{"formula": "bare monoclinic-phase HfO₂ (1̄11) substrate", "case": "O atom (bonded to C, and to Hf of the surface; O-C 1.17 Å, O-surface Hf 2.45 Å; one of 2 alike) of intact adsorbed dicobalt hexacarbonyl tert-butylacetylene, at a coverage of 0.76/nm²", "xc": "HSE06 ΔSCF on r²SCAN+rVV10 geometries", "remark": "its lab check passed, but had no case like this; at best metastable, as a reacted form is lower; less sure, as electrons probably drifted into a level that the hole pulls down", "O 1s binding energy (referenced to the vacuum level of the adsorbate-free surface, calibrated to one measured line) [eV]": 538.40, "O 1s BE shift from the substrate signal [eV]": 2.92}
{"formula": "(101) surface of α-cristobalite SiO₂ with a single-silanol density of 4.9 nm⁻²", "case": "surface O atom (bonded to 2 Si, and to Sr of the adsorbate; 1.8 Å below the adsorbate-free surface's top heavy atom) beside reacted Sr(C5Me5)2 (split into C10H15Sr (on O) and C10H16 (with H from the slab, with no bond to the surface)), at a coverage of 0.61/nm²", "xc": "r²SCAN ΔSCF on r²SCAN+rVV10 geometries", "remark": "its lab check passed, but had no case like this; other products may be lower", "O 1s binding energy (referenced to the vacuum level of the adsorbate-free surface, calibrated to one measured line) [eV]": 538.43, "O 1s BE shift from the substrate signal [eV]": 0.45, "initial-state O 1s chemical shift referenced to the substrate signal [eV]": 0.59, "relaxation contribution to the O 1s chemical shift with respect to the substrate peak [eV]": -0.14}